According to PBEsol, Ru_n (n = 3) on a fluorinated α-Al2O3(0001) slab with 15.3 bridging F per nm² (best structure from the search, no reaction with the substrate) (remark: the same calculation in r2SCAN+rVV10 missed its lab check; a lower structure may have been missed) has a binding energy per atom against isolated adatoms (positive if bound) of 3.00 eV, an energy to detach one atom as an isolated adatom of 4.53 eV, an energy per atom relative to the bulk metal of 4.75 eV and a binding energy per atom against free atoms (positive if bound) of 3.02 eV.

According to RPBE on rescaled rev-vdW-DF2 geometries, Pd in place of one Ru atom 2.3 Å below the stepped Ru(10-15) surface (remark: the same calculation in rev-vdW-DF2 missed its lab check on pure metals) has a substitution energy (Pd taken from solid Pd, Ru returned to solid Ru) of 0.72 eV and a segregation energy (from the like site 3.9 Å deep, negative if this site is favored) of 0.21 eV.